DFT results

Formula, System, Functional, Remark, Mixing energy relative to isostructural Bi₂Te₂Se and Bi₂S₂Se sheets [meV per atom]
Bi₆TeS₅Se₃, isolated sheet, PET-OMat-S (machine-learned potential), doubtful: the cell and its end members may not have kept one structure, -10.36